Crystal	Symmetry	Case	Method	Calculated band gap [eV]	lab value
BiCuSeO	P4/nmm, #129	3 GPa	TASK	1.1	BiCuSeO (ZrCuSiAs type, P4/nmm) at ambient pressure: band gap 0.8 eV
CsPb2F5	I4/mmm	-	HISS	5.3	-
CaMgAu2Si	I-4m2	-	HSEsol	0.0	-
WNbSi2	P4mm, #99	-	LAK	0.0	-